Calculated properties

We ran HSE06 on r2SCAN+rVV10 geometries on Zn-Zr co-doped h-BN-like AlN (16.7% Zn, 16.7% Zr of cation sites), constrained to be planar (clamped to the wurtzite phase's (0001) plane at 0% biaxial strain, one quasi-random Al32Zn8Zr8N48 cell) (remark: this method missed its lab check) and found that its computed VBM–CBM gap (counting any defect levels) is 1.91 eV. When the 11 O atoms (those within 4 Å of the defect) at an O vacancy holding one H (charge +1; as H on metal; the missing O was bonded to 1 In and 2 Ga; nearest metals Ga at 1.9 Å, In at 2.1 Å, Ga at 2.4 Å, Zn at 2.8 Å and In at 3.6 Å) in amorphous oxide with a metal composition of In:Ga:Zn = 1:2:1 is calculated with r²SCAN (remark: not checked against measurements; a learned potential made the glass; without the cell's charged background, about 0.2 eV higher per unit of positive charge), the mean O 1s binding energy shift in the initial-state approximation, relative to the same atoms without the defect is 0.26 eV. When the reaction AlH* → Al* + H* on Al-terminated NiAl(100) is calculated with rev-vdW-DF2 (remark: this method puts whole depositions too far uphill), the reaction energy with each species adsorbed separately is -0.28 eV. When a Ga atom (neighbours O at 1.80, 1.82, 1.90 and 1.99 Å; nearest metal Ga at 2.97 Å; 2.1 Å from the defect) at an O vacancy (charge +2; the missing O was bonded to 1 In and 2 Ga; nearest metals Ga at 2.1 Å, Ga at 2.2 Å, In at 2.9 Å, In at 3.3 Å and Ga at 3.4 Å) in a-In-Ga-O (cation ratio In:Ga = 1:2) is calculated with r²SCAN (remark: not checked against measurements; a learned potential made the glass; without the cell's charged background, about 0.2 eV higher per unit of positive charge; with the core hole its sign may differ), the Ga 1s binding energy shift in the initial-state approximation, relative to the Ga mean in the pristine film is 0.36 eV and the change in the atom's initial-state Ga 1s binding energy on introducing the defect is 0.74 eV. When La-site Pd in cubic La2O3 (on the 8a site with 6 O neighbours at a mean 2.45 Å) is calculated with r²SCAN (remark: this charge state isn't settled), the Bader charge on Pd for defect charge state q = +4 is 1.52 e, the Bader charge on Pd for defect charge state q = +3 is 1.62 e and the Bader charge on Pd for defect charge state q = -1 is 0.82 e. When F-43m GaP with [Sn_Ga] = 1.5×10²¹ cm⁻³ (6.25% of Ga sites) (periodic array of neutral dopants, at the undoped r2SCAN lattice, no spin-orbit coupling) is calculated with LAK on r2SCAN geometries (remark: the same calculation in HSE06 missed its lab check), the computed shift in band-gap energy when the undoped host is given as many electrons, balanced by a uniform positive background charge is -0.001 eV. When In-site Mg adjacent to a P-on-In antisite in zinc-blende InP (space group F-43m, #216) (charge 0, C1 symmetry, local vibrational mode: the 2nd highest of 12 found about its light atoms) is calculated with PBEsol at r2SCAN's lattice (remark: further local modes may be missing), the vibrational wavenumber in the harmonic approximation using a cell with 64 sites and a single k point is 366 cm⁻¹. When the reaction Ru(chd)(CO)3* → Ru(cyclo[CH2CHCHCHCHCH])(CO)3* + H* on Al-terminated RuAl(100) precovered with 16.1 H per nm² (1.61 nm² cell, chd: 1,3-cyclohexadiene) is calculated with optB88-vdW//rev-vdW-DF2 (remark: the same calculation in rev-vdW-DF2 missed its lab check on clean surfaces' barriers; it binds differently on the clean surface), the transition-state destabilisation relative to the clean surface, both energies referenced to the gas (positive = less stable) is -0.31 eV. We ran r2SCAN+rVV10 on the (210) surface of Pbca Hf0.5Zr0.5O2 (long axis a, with water at a chemical potential of -1.5 eV from a free molecule's energy at 0 K, lowest termination found) (remark: this method missed its lab check) and found that its surface formation energy is 1.64 J/m2. We ran HISS on H_i defect in amorphous In-Ta oxide, cation ratio In:Ta = 5:1 (remark: a learned potential made the glass; not checked against measurements) and found that its σ of the lowest one-hop proton barrier to another O over sites, charge +1 is 0.28 eV. We ran RPBE on rescaled r2SCAN geometries on a free-standing 0.94 nm diameter [100] nanowire of PtAl2 (space group Fm-3m) (24 atoms per repeat, as Al16Pt8, 300 K, current along the wire) (remark: not checked against measurements) and found that its ballistic Landauer conductance is 5.27 G₀, its ballistic conductance per unit area is 0.572 ×10¹⁵ S/m², its ballistic conductance per area normalized to the bulk value is 0.636 and its electrical conductivity normalized to the bulk value for the same constant relaxation time is 0.405. When Zr-site Pd in ZrSiO4 (space group I41/amd, #141) is calculated with HSE (remark: this charge state isn't settled), the Pd–O nearest-neighbour bond length for charge -2 is 2.17 Å, the palladium displacement from the lattice site in the -2 charge state is 0.32 Å, the Pd–O nearest-neighbour bond length for charge -3 is 2.25 Å and the palladium displacement from the lattice site in the -3 charge state is 0.01 Å. When Cs single atom + V_Te(top) + V_Te(bottom), same column, in free-standing 1H-MoTe2 monolayer (where it lands, in a periodic sheet of 61 atoms) is calculated with r2SCAN+rVV10, the E_HOMO − E_vac (atom side) is -3.91 eV and the LUMO level, with the atom-side vacuum level as zero is -3.32 eV. We ran r2SCAN molecular dynamics on the recoil ejection of AlBr from the surface of initially bare Al(110), then modified (added Br: 4.4 per nm²) (kick along the outward normal to the group AlBr as a whole with ligands that it shared with its neighbours, which has 7 Al-Al and 1 Br-Al bonds to the surface and whose Al lies 2.40 Å below the highest atom, 0.90 nm² cell at 0 K, one trajectory after a recoil of 2.917 eV) and found that its peak force opposing AlBr ejection is 1.36 eV/Å, its AlBr rise at max. force is 0.680 Å, its angle between the AlBr velocity and the surface normal at the moment of escape is 10 degrees, its tangential translational energy of the AlBr fragment as it breaks free of the surface is 0.00 eV, its rotational and vibrational kinetic energy of AlBr on leaving the surface is 0.07 eV and its slab kinetic energy as AlBr clears the surface is 0.24 eV. We ran r2SCAN molecular dynamics on the recoil ejection of Cl from the surface of rearranged form of bare β-Ga2O3(010), then modified (O replaced by 2 Cl: 2.9 per nm²) (kick along the outward normal to the Cl atom, which has 1 Cl-Ga bond to the surface and is outermost, 1.37 nm² cell at 0 K, one trajectory after a recoil of 5.041 eV) and found that its attractive force drawing Cl back to the surface after 10.12 fs is 2.56 eV/Å, its attractive force drawing Cl back to the surface after 22.29 fs is 2.53 eV/Å, its attractive force drawing Cl back to the surface after 37.25 fs is 2.06 eV/Å, its attractive force drawing Cl back to the surface after 55.08 fs is 1.18 eV/Å, its attractive force drawing Cl back to the surface after 82.08 fs is 0.54 eV/Å and its attractive force drawing Cl back to the surface after 118.08 fs is 0.19 eV/Å. We ran PBE0-D3(BJ)//ωB97X-D3(BJ) on the gas-phase abstraction Cu(P(CH3)3)(acac) + NH2 → Cu(CH3C(O)CHC(CH2)O)(P(CH3)3) + NH3 (acac: acetylacetonate) (remark: the same calculation in ωB97M-V missed its lab check on activation energies) and found that its 298 K activation enthalpy for the doublet channel measured from the separated-reactant asymptote is 9.8 kJ mol⁻¹.